Computed values

MgV5Ru6 (space group Immm), (001)-oriented surface, 18.9-Å-thick slab by DFT-HSE06 (remark: doubtful: it includes the strain energy of another functional's geometry) -> surface energy 2.9 J/m2
Pt5PdCu6 (space group P2/m), (001) surface, 13.0 Å film by DFT-HSE06 (remark: doubtful: it includes the strain energy of another functional's geometry) -> surface energy 1.4 J/m2
UOs2 (space group P6_3/mmc), (10-10)-oriented surface, 14.0-Å-thick slab by DFT-r2SCAN -> surface energy 2.7 J/m2
Cu3Sn (space group Pm-3m), (111)-oriented surface, 4.4-Å-thick slab by r2SCAN+SOC -> surface energy 0.9 J/m2
CuGeP2 (space group I-42d), (110)-oriented surface, 7.5-Å-thick slab by BEEF-vdW (remark: doubtful: it includes the strain energy of another functional's geometry) -> surface energy 0.8 J/m2
V2Ni3 (space group Cmcm), (001)-oriented surface, 6.1-Å-thick slab by MEAM (force field) -> surface energy 2.0 J/m2
Cu3O2F2 (space group P2_1/c), (010)-oriented surface, 9.0-Å-thick slab by DFT-HSE06 -> surface energy 0.7 J/m2
LaRuGe (space group P4/nmm), (100) surface, 4.3 Å film by HISS (remark: doubtful: it includes the strain energy of another functional's geometry) -> surface energy 1.4 J/m2
Ca6AgGa5 (space group Cmmm), (010)-oriented surface, 7.7-Å-thick slab by DFT-HSE06 (remark: doubtful: it includes the strain energy of another functional's geometry) -> surface energy 0.8 J/m2
ordered Hg0.4Zn0.6Te (space group Cm), (010)-oriented surface, 8.8-Å-thick slab by DFT-HSE06 -> surface energy 0.2 J/m2
KHgTlTe (space group F-43m), (110)-oriented surface, 5.7-Å-thick slab by DFT-r2SCAN (remark: doubtful: the cells may differ in a second way, such as a distortion that only some of them made, so their differences needn't come from the stated change) -> surface energy 0.2 J/m2
Ca2CuF8 (space group C2/m), (100) surface, 4.4 Å film by DFT-PBEsol -> surface energy 0.6 J/m2
Sr3P2 (space group P-3m1), (10-10)-oriented surface, 8.8-Å-thick slab by WC (remark: doubtful: it includes the strain energy of another functional's geometry) -> surface energy 1.0 J/m2
FeIr2Pt (space group I-4m2), (100) surface, 5.7 Å film by BLYP (remark: doubtful: it includes the strain energy of another functional's geometry) -> surface energy 2.0 J/m2
Zr2MoB6 (space group P6/mmm), (10-10)-oriented surface, 4.6-Å-thick slab by r2SCAN+SOC (remark: doubtful: it includes the strain energy of another functional's geometry) -> surface energy 2.8 J/m2
Nb (space group Fd-3m), (111) surface, 6.6 Å film by DFT-HSE06 (remark: doubtful: it includes the strain energy of another functional's geometry) -> surface energy 2.6 J/m2; vs experiment: Nb (Im-3m): mean surface energy = 2.1 J/m² (high temperature, printed temperature unit doubtful)
Rb2AgCoCl6 (space group P-3m1), (10-10)-oriented surface, 11.8-Å-thick slab by DFT-HSE06 -> surface energy 0.1 J/m2
CsK2AsO4 (space group I-42m), (100) surface, 12.7 Å film by SevenNet-l3i5 (machine-learned potential) -> surface energy 0.3 J/m2
TaNb2Al (space group P4/mmm), (110) surface, 9.5 Å film by PET-MAD-S 1.6 (machine-learned potential) -> surface energy 2.2 J/m2
Co3Ge2 (space group R-3m), (10-11)-oriented surface, 4.2-Å-thick slab by DFT-r2SCAN (remark: doubtful) -> surface energy 1.3 J/m2
Ta3Ni2 (space group I4/mmm), (110)-oriented surface, 8.9-Å-thick slab by DFT (LDA) (remark: doubtful: it includes the strain energy of another functional's geometry) -> surface energy 2.7 J/m2
Cs2WBr6 (space group Fm-3m), (110)-oriented surface, 11.2-Å-thick slab by mBEEF (remark: doubtful: it includes the strain energy of another functional's geometry) -> surface energy 0.1 J/m2
PdAuAl4 (space group P4/mmm), (101) surface, 10.3 Å film by MACE-MPA-0 (machine-learned potential) -> surface energy 0.9 J/m2
Pt4Ag5 (space group I4/mmm), (100) surface, 8.5 Å film by TM (remark: doubtful: it includes the strain energy of another functional's geometry) -> surface energy 1.8 J/m2
Sr2Pd (space group I4/mcm), (101)-oriented surface, 5.1-Å-thick slab by HSE12s (remark: doubtful: it includes the strain energy of another functional's geometry) -> surface energy 0.4 J/m2
ZrSnS4 (space group P2_1), (100)-oriented surface, 18.7-Å-thick slab by r2SCAN+D3(BJ)-ATM -> surface energy 0.6 J/m2
V3Mn2Al2 (space group R-3m), (10-11) surface, 7.0 Å film by DFT-r2SCAN (remark: doubtful) -> surface energy 2.4 J/m2
PdAl3 (space group Pnma), (100) surface, 10.1 Å film by r2SCAN+D3(BJ) (remark: doubtful: the cells may differ in a second way, such as a distortion that only some of them made, so their differences needn't come from the stated change) -> surface energy 1.7 J/m2
La2Pd2Cu (space group Immm), (100)-oriented surface, 6.8-Å-thick slab by DFT-HSE06 (remark: doubtful: it includes the strain energy of another functional's geometry) -> surface energy 1.1 J/m2
LaNi2GeN (space group Cmcm), (100)-oriented surface, 3.7-Å-thick slab by DFT-HSE06 (remark: doubtful: it includes the strain energy of another functional's geometry) -> surface energy 1.3 J/m2
Pd5Au7 (space group C2/m), (100) surface, 19.3 Å film by rev-vdW-DF2 (remark: doubtful: it includes the strain energy of another functional's geometry) -> surface energy 1.5 J/m2
monoclinic AlNbO4 (space group C2/m), (001) surface, 18.5 Å film by PET-OMat-S (machine-learned potential) -> surface energy 0.7 J/m2